DFT results

formula, space group, functional, result
Ra2NiN2, I4/mmm, DFT-r2SCAN, mean-field transition temperature TMF 174 K; ΘCW -221 K; spin wave (SW) bandwidth WSW 60 meV; maximum spin-wave velocity 36 km s⁻¹
C2H4N2O2, P21/c, r²SCAN+rVV10, CBM effective mass 2.30 mₑ
Cr4MnAl, P4/mmm, DFT-r2SCAN, electric field gradient Vzz at Mn -0.76 ×10²¹ V/m²; Mn-site field-gradient asymmetry parameter 0.00; size of the Mn NMR quadrupolar coupling CQ 6.04 MHz; highest-frequency Mn NQR line 1.81 MHz; electric field gradient Vzz at Al -0.32 ×10²¹ V/m²; Al-site field-gradient asymmetry parameter 0.00
Rb3CePu2S6, C2/m, r²SCAN+rVV10, calculated direct gap Eg^dir 0.28 eV; bandgap calculated with spin–orbit coupling (SOC) 0.35 eV